DFT results

the gas-phase dissociative electron attachment e⁻ + ZnCl(NC4H8) → ZnCl + NC4H8⁻ (ligand: pyrrolidino) was studied in B2GP-PLYP-D3(BJ)//ωB97X-D3(BJ) (remark: not checked against measurements), where its 0 K thermochemical threshold energy equals 2.31 eV.
Within rev-vdW-DF2, the reaction AlH(EtCp)* → AlH* + (EtCp)* on Al-terminated RuAl(100) (remark: this method puts whole depositions too far uphill) is found to have a surface reaction energy ΔE, each adsorbate in its own cell of -0.06 eV.
Within HSE06 on r²SCAN geometries, an O atom (bonded to 1 In and 2 Ga; to 1 In and 3 Ga without the defect; 2.98 Å from the defect) at an O vacancy holding one H (charge -1; as H on metal; the missing O was bonded to 1 In and 2 Ga; nearest metals In at 1.6 Å, Ga at 1.7 Å, Ga at 2.0 Å, Zn at 3.4 Å and In at 3.8 Å) in amorphous 1:2:1 indium-gallium-zinc oxide (remark: such values missed their lab check; a learned potential made the glass; metals trap two of the electrons, and in HSE06 such forms are almost never as stable as charge +1) is found to have a ¹⁷O C_Q of 4.95 MHz.
Within scalar-relativistic r²SCAN, the Ga + Xe system (two neutral atoms in free space) (putative electronic ground state) is found to have a highest occupied molecular orbital energy at a separation of 2.2 Å of -2.75 eV, a highest occupied molecular orbital energy at a separation of 2.4 Å of -2.80 eV, a highest occupied molecular orbital energy at a separation of 2.6 Å of -2.86 eV, a highest occupied molecular orbital energy at a separation of 2.8 Å of -2.92 eV, a highest occupied molecular orbital energy at a separation of 3 Å of -2.98 eV and a highest occupied molecular orbital energy at a separation of 3.25 Å of -3.04 eV.
Within PBE0-D3(BJ)//ωB97X-D3(BJ), the gas-phase dissociative electron attachment e⁻ + GaMe2(CH2SiMe3) → GaMe(CH2SiMe3)⁻ + CH3 (remark: not checked against measurements) is found to have a 0 K thermochemical threshold energy of 2.06 eV.
orthorhombic InPdCa in Pnma, No. 62 (structure optimized with r2SCAN, axes chosen so that c > a > b) was studied in LAK, where its average Fermi velocity equals 6.49 ×10⁵ m/s.
The 18 Zn atoms in amorphous 2:1:1 indium-gallium-zinc oxide (melt-quench model no. 3, without defects) was studied in DFT (r2SCAN) (remark: such values missed their lab check; a learned potential made the glass), where its mean absolute ⁶⁷Zn quadrupolar coupling constant C_Q over all sites equals 22.7 MHz and its mean absolute ⁶⁷Zn quadrupolar coupling constant C_Q over the 15 sites coordinated by 4 O atoms equals 20.7 MHz.
the Cu + Y system (two neutral atoms in free space) (lowest electronic state found, relative to the separated-atom limit) was studied in scalar-relativistic LDA (remark: not checked against measurements), where its E_int at R = 2 Å equals -1.340 eV and its E_int at R = 2.2 Å equals -2.384 eV.
HfI4 adsorbed on a full inhibitor layer of trimethoxy(propyl)silane (bound by Si(nPr)(OMe)3 + H* → SiC5H13O2* + CH4O; 2.5 per nm²) on a-HfO₂ with a surface OH coverage of 6.7 per nm² (surface cell area 1.19 nm²) was studied in transition-state theory on r²SCAN+rVV10 (remark: not checked against measurements; one patch of a glass that a learned potential made; with estimated vibrations), where its log10 of the molecular desorption rate constant in s⁻¹ at 150 °C equals 12.7.
Within a mean-field microkinetic model on r²SCAN+rVV10//rev-vdW-DF2 (worse than guessing on published processes), thermal ALD of TaSi₂ on Si-terminated TaSi₂(10-12) using TaBr₅ and then SiH₃CH₃ (doses: 10 Pa for 2 s then 100 Pa for 10 s, with 5 s purges) (remark: this model missed its lab check; some by-products' volatility is assumed; saturation is unsure, as dense layers rebuild the surface; no growth of TaSi2, with solid C favoured; that may be false, as this functional puts deposition too far uphill) is found to have a net growth per cycle (GPC) of Si at 300 °C of 0.00 atoms/nm² and a net growth per cycle (GPC) of Ta at 300 °C of 0.00 atoms/nm².
Interstitial Mo in B-Nb2O5 in C2/c was studied in hybrid DFT (HSE06) (remark: a lower state may be missing; the guest may have taken a host atom's site; less sure for a partly filled d or f shell; the host's gap is unsure; this method missed its lab check), where its (3+/5+) defect level above the top of the valence band equals 2.76 eV and its (3+/5+) defect level below the bottom of the conduction band equals 1.41 eV.
aqueous-phase Si–Br bond breaking by F⁻ attack on a SiH₂(SiH₃)–Br cluster representing silicon after halogen etching (extra explicit waters: 3, etchant: 1 M, mechanism: associative) was studied in ωB97M-V/SMD//B3LYP-D4 (remark: this method missed its lab check; no saddle was found, so a constrained structure stands in for it), where its electronic energy of the first transition state (Si-F bond formation) relative to the separated reactants equals -24.2 kJ mol⁻¹ and its relative electronic energy of TS2 (Si-Br scission, separated reactants as zero) equals -75.3 kJ mol⁻¹.
The reaction H(g) + H* → H2(g) (abstraction by a radical) at a surface Si atom on 4H-SiC(11-20):H (1.07 nm² supercell) was studied in rev-vdW-DF2//r²SCAN+rVV10 (remark: not checked against measurements), where its energy of reaction between isolated reactants and isolated products equals -0.88 eV, its reaction energy from separated reactants to adsorbed products, before desorption equals -0.95 eV and its ΔE_des of the gaseous product equals 0.07 eV.
electron-impact dissociative attachment of NF₂Br gas forming NF₂ and Br⁻ was studied in CCSD(T)//ωB97X-D3(BJ) (remark: not checked against measurements), where its 0 K thermochemical threshold energy equals -2.25 eV.
the aqueous cleavage of the Ge-Si bond of GeH2(OH)-SiH3 (a cluster model of SiGe) by OH⁻ (3 further explicit waters, etchant at 1 mol/L, associative path) was studied in ωB97M-V/C-PCM//B3LYP-D4 (remark: this method missed its lab check; the change with temperature is unreliable; ωB97M-V's barriers for Ge and SiGe are far above those from measured etch rates), where its log₁₀(k_TST/s⁻¹) per bond (80 °C, [etchant] = 1 M) equals -0.2.
Within r²SCAN+rVV10, perovskite-type SrTiO₃ in which barium replaces 1 of the strontium atoms in 4 formula units (stress-free, space group Pm) (remark: not checked against measurements; a lower form of the perovskite cell exists) is found to have a mean bond distance around Ba of 2.797 Å, a shortest Ba–X bond (X = any bonded atom) of 2.739 Å, an effective coordination number of Ba of 12.0, a maximum displacement of barium atoms from their ideal sites of 0.05 Å, a mean bond distance around Sr of 2.763 Å and a shortest Sr–X bond (X = any bonded atom) of 2.693 Å.
Within B2GP-PLYP-D3(BJ)//ωB97X-D3(BJ), the reaction RhCl(NH₂)(g) + e⁻ → Rh(NH₂)⁺(g) + Cl(g) + 2e⁻ (remark: not checked against measurements; a ground state's spin is unsure) is found to have a 0 K thermochemical threshold energy of 10.93 eV.
the solution-phase exchange [TeOF₂(OH)₃]⁻ + HF ⇄ [TeOF₃(OH)₂]⁻ + H₂O (solvent: water) was studied in LC-ωPBE-D3(BJ)/SMD//B3LYP-D4 with no outer waters (remark: not checked against measurements, and ωB97M-V/SMD's mean absolute error on binding constants is 8.1 log units), where its log10(K_eq) at T = 25 °C equals 4.1.
Within r²SCAN+rVV10//rev-vdW-DF2, the dissociation of star-shaped C4* into CCC* and C* on Mo(110) (star-C4: three bare carbon atoms around a fourth) (remark: not checked against measurements) is found to have a surface reaction energy ΔE, each adsorbate in its own cell of -1.75 eV.
Within DFT (r2SCAN), a substitutional N impurity at the O site in rhombohedral ZnInGaO₄ (indium gallium zinc oxide) in R3m, No. 160 (ordered cell, site: O, coordination: 3 Ga + 1 Zn, defect charge: 0, unpaired electrons: 1) is found to have an on-site force constant of N along the softest direction of 8.3 eV/Å², an intermediate principal on-site spring constant k_mid of nitrogen of 20.3 eV/Å² and an on-site force constant of N along the stiffest direction of 20.3 eV/Å².
Within r²SCAN on r²SCAN+rVV10 geometries, an O atom (in C6H15HfO3; bonded to C and Hf; one of 2 alike) of the adsorbed product of the step O-Hf(OiPr)3* + H2O → O-Hf(OH)(OiPr)2* + iPrOH (earlier: Hf(OiPr)4 monomer binds at O-H and loses OiPr as iPrOH) on α-cristobalite SiO2(101) with 4.9 single silanols per nm² (coverage 0.61 per nm²) (remark: the product may have lower forms) is found to have a Bader charge on O in the ground state of -1.21 e, a Q_Bader of O (final state, incl. core-hole charge) of -0.70 e, a number of electrons gained by the adsorbate on core-hole formation from Bader analysis, which overestimates the charge transfer of 0.14 and a CLS_max − CLS_min for O 1s over like atoms (initial state) of 0.12 eV.
the gas-phase reaction MoH2Cp2 + Si(NH2)4 → MoH(NH2)Cp2 + SiH(NH2)3 (second reactant: a molecular model of an amino group; surface modeled: silicon nitride) was studied in PBE0-D3(BJ)//ωB97X-D3(BJ) (remark: not checked against measurements), where its enthalpy of reaction at 298 K equals 138.9 kJ mol⁻¹.
Within one-shot HSE06 on r²SCAN+rVV10 orbitals and geometries, a free-standing (101) slab of polar orthorhombic (Pca21) ZrO₂ with 8 cation layers (polar c direction, ε_∥ = -3% (biaxial), each 35 Å² cell carrying 1 extra OH⁻ on its positive surface and 1 extra H⁺ on its negative surface) (remark: not checked against measurements; rough, as the bare film leaves this phase) is found to have a H₂O adsorption energy per pair of charges placed on the faces, relative to the clean slab (negative if exothermic) of -2.286 eV.
A pair made of a substitutional C impurity at the Al site and a substitutional Si impurity at the Al site in sapphire (aluminum oxide) (charge state 0, C3 symmetry) was studied in RPBE at r²SCAN's lattice, where its average C–O bond length over 3 bonds to the defect C equals 1.507 Å and its average Si–O bond length over 3 bonds to the defect Si equals 1.763 Å.